First-principles data

crystal	space group	system	functional	remark	result
Hf2TiNbSi8	C222	neutral antisite Nb on the Hf sublattice (Nb_Hf), 36-atom supercell, elemental reference states	PET-OMat-S (machine-learned potential)	-	E_form -0.32 eV
CuMnO2F2	Cmmm	-	hybrid DFT (HSE06)	-	computed bandgap energy 0.00 eV
IrSiTe	P21/c	(001) surface, 8.7 Å film	HSE12s	-	computed bandgap energy 0.00 eV
Rh6SnPb	Cmmm	-	DFT (r2SCAN)	-	transverse acoustic velocity v_T in polycrystalline form 2.463 km/s; Debye temperature from elastic constants 330.5 K
K3Nb2BiO9	P-3m1	neutral Nb vacancy, 30-atom cell	DFT (PBEsol)	-	computed largest E_g near the Fermi energy 0.624 eV; computed gap between the highest occupied and lowest unoccupied levels 0.000 eV
Rb4CdP2	R-3m	Ge on the P site (Ge_P), 1 in every 8 substituted	hybrid DFT (HSE06)	doubtful	computed largest E_g near the Fermi energy 0.715 eV; computed gap between the highest occupied and lowest unoccupied levels 0.715 eV
Rb2HgO2	I4/mmm	-	MACE-MPA-0 (machine-learned potential)	-	ΔH_f -1.14 eV/atom
MgRhIn2	Cmcm	-	DFT (PBEsol)	-	density of states within about 0.4 eV of the Fermi energy 0.388 states/eV per atom